1. Cl3K2Na (11-20) [P-3m1, trigonal], 4.3-Å-thick slab: HSE06@PBE electron affinity 1.39 eV